When GeC3 (P-4m2, #115) is calculated with LDA (remark: doubtful: the cell and its end members may not have kept one structure), the ΔE_mix vs. Fd-3m C and Fd-3m Ge is 807.2 meV atom⁻¹.